Formula	Case	Functional	Remark	E_ads of the molecule (negative = bound) [eV]
bare Ru(0001)	RuO4 adsorbed on a full inhibitor layer of (dimethylamino)trimethylsilane (bound by SiMe3(NMe2) → SiC5H14N* + ½ H2; 1.9 per nm²), less one molecule per cell,, 1.57 nm² cell	optB88-vdW//r²SCAN+rVV10	not checked against measurements	-3.95